SrRhIrO6 in P312 by HSE06 => calculated least direct gap 1.02 eV